{"compound": "Zr12Al5InN6", "space_group": "P-62m, No. 189", "method": "SCAN+rVV10", "remark": "doubtful: it includes the strain energy of another functional's geometry", "energy of mixing from Zr2InN and Zr2AlN in the P63/mmc structure [meV/atom]": 1.565}